We ran r2SCAN+rVV10 on RbAuSe2S (space group C2/c) and found that its E_form is -0.5 eV per atom.

We ran r2SCAN+rVV10 on Fr3Rb5H8 (space group R-3m, No. 166) and found that its E_form is -0.2 eV per atom.

When MgMo2Ir3 (space group P4/mmm, No. 123) is calculated with r2SCAN, the E_form is -0.3 eV per atom.

We ran r2SCAN on TlBe2F5 (space group C2/c, No. 15) and found that its E_form is -3.1 eV per atom.

When Na3La2PuS6 (space group C2/m, No. 12) is calculated with r2SCAN+rVV10, the E_form is -2.1 eV per atom.

When SrIn6 (space group P4/nbm) is calculated with r2SCAN, the E_form is -0.3 eV per atom.

We ran r2SCAN on Ca6PdAg3 (space group P2_1/m, No. 11) and found that its E_form is -0.3 eV per atom.

We ran r2SCAN on Ti2Pd6Cu (space group Fmmm, No. 69) and found that its E_form is -0.5 eV per atom.

When Li2Ca2Si2O7 (space group P6_122, No. 178) is calculated with r2SCAN, the E_form is -3.0 eV per atom.

We ran r2SCAN+rVV10 on SrLa2InO (space group P4/mmm, No. 123) and found that its E_form is -1.6 eV per atom.

We ran r2SCAN on NiRhGa2 (space group P4/mmm, No. 123) and found that its E_form is -0.5 eV per atom.

When Ce3PuO7 (space group Cmcm, No. 63) is calculated with r2SCAN+U, the E_form is -3.7 eV per atom.

We ran r2SCAN+U on Fr2LiCrF6 (space group P-3m1) and found that its E_form is -3.1 eV per atom.

When MgZnSi (space group Pnma, No. 62) is calculated with r2SCAN, the E_form is -0.1 eV per atom.

We ran r2SCAN on SrCm2O4 (space group Cmcm, No. 63) and found that its E_form is -3.3 eV per atom.

We ran r2SCAN on Nb2CrPt9 (space group P4/mmm, No. 123) and found that its E_form is -0.6 eV per atom.